DFT results

Compound & Space group & System & Theory & Remark & Result \\
\hline
C5Hf4Ti & No. 166 & - & r²SCAN & - & magnetic moment 0.0 μB/atom \\
BiO2Ti2 & No. 139 & - & r²SCAN & - & density 7.57 g/cm³; energy above competing phases 185 meV/atom; cohesive energy 5.53 eV/atom; states at Fermi level 0.37 per eV per atom \\
ZnMnO3 & R-3 & - & r²SCAN & the magnetic order is undecided & magnetic moment 0.6 μB/atom \\
AsLa2Sn & No. 63 & - & r²SCAN+rVV10 & - & formation energy -1.4 eV/atom \\
Ba2NiO6U & No. 225 & gap: own, wavelength: 193, period: 100, width: 30, height: 150 & r²SCAN+U, with independent particles & - & film's refractive index n at 193 nm 2.05; film's extinction coefficient k at 193 nm 0.57 \\
B4MnVW2 & No. 44 & - & r²SCAN & - & density 11.18 g/cm³; energy above competing phases 20 meV/atom; cohesive energy 6.62 eV/atom; states at Fermi level 0.37 per eV per atom \\
Er3STl(110) surface & No. 62 & - & r²SCAN & - & surface energy 1.1 J/m2 \\
GeHf3N & No. 63 & - & r²SCAN & - & volume 16 Å³/atom \\